compound & space group & case & method & result \\
\hline
VSn & P2$_{1}$3 & - & LDA & DOS within ~0.2 eV of E$_{F}$ 0.698 states/eV per atom \\
Pt$_{2}$GeSi$_{2}$ & P6$_{3}$/mmc & - & BEEF-vdW & DOS within ~0.2 eV of E$_{F}$ 0.369 states/eV per atom \\
Ba2Al2P2O & I4/mmm & on the lattice of Ba2Sc2P2O & GGA-PBEsol & DOS within ~0.2 eV of E$_{F}$ 0.418 states/eV per atom \\
ZrRhAl$_{5}$ & P4/mmm & -2.4% equibiaxial strain in (100), other strain components zero & SCAN & DOS within ~0.2 eV of E$_{F}$ 0.301 states/eV per atom \\
HfAuZn4 & P6/mmm & -0.8% uniaxial strain along [0001] & GGA-PBEsol & DOS within ~0.2 eV of E$_{F}$ 0.347 states/eV per atom; elastic strain energy 0.757 meV atom⁻¹; axial stress under uniaxial loading (tensile positive) -1.379 GPa \\
RhPdNi$_{2}$Si$_{2}$ & P4mm & constrained to the RhPdNi$_{2}$Ge$_{2}$ lattice & LDA & DOS within ~0.2 eV of E$_{F}$ 0.364 states/eV per atom \\
Sc$_{4}$BiSe$_{3}$ & I4/mmm & - & GGA-PBEsol & DOS within ~0.2 eV of E$_{F}$ 0.526 states/eV per atom; Hill shear modulus 41.31 GPa; modulus of elasticity (Hill average) 106.0 GPa; elastic stiffness c11 193.6 GPa; elastic stiffness c12 23.82 GPa; elastic stiffness c13 24.30 GPa \\
Y$_{3}$Fe$_{2}$Au & P4/mmm & constrained to the Y$_{3}$Ru$_{2}$Au lattice & LDA & DOS within ~0.2 eV of E$_{F}$ 1.372 states/eV per atom; spin polarization near the Fermi level -54.84 %; largest on-site spin moment 1.424 μ_B \\